DFT results

PBEsol run on ordered Hf0.5Zr0.5GeO4 (space group Cm) finished: formation energy = -2.56 eV per atom
PBEsol run on YNiSb (space group P63/mmc), on the lattice of YNiAs (remark: without LO-TO splitting) finished: highest zone-center phonon frequency = 355 cm⁻¹